DFT results

At the PET-OMAD-S (machine-learned potential) level, monoclinic Bi3SbSe3Te3 (Cm) shows a lowest optical phonon frequency at Γ (imaginary shown as negative) of 33.24 cm-1.

At the PET-OMat-S (machine-learned potential) level, trigonal AlAuTe2 (P3m1) shows a lowest optical phonon frequency at Γ (imaginary shown as negative) of 31.67 cm-1.

According to MACE-MPA-0 (machine-learned potential), trigonal TaZrCN (P3m1) has a lowest optical phonon frequency at Γ (imaginary shown as negative) of 146.1 cm-1.

At the PBEsol level, MgCdHgTe3 (Imm2) shows a lowest optical phonon frequency at Γ (imaginary shown as negative) of 26.12 cm-1.

At the MEAM (force field) level, CoNiAl2 (P21) shows a lowest optical phonon frequency at Γ (imaginary shown as negative) of 129.4 cm-1.

According to SevenNet-l3i5 (machine-learned potential), orthorhombic CuAgAs2S2 (Pmn21) has a lowest optical phonon frequency at Γ (imaginary shown as negative) of 27.38 cm-1.

At the PBE level, K6Cl5Br (P2/m) shows a lowest optical phonon frequency at Γ (imaginary shown as negative) of 53.12 cm-1.

At the PBE+D3(BJ) level, orthorhombic ReMoS4 (Pmmn) shows a lowest optical phonon frequency at Γ (imaginary shown as negative) of 33.35 cm-1.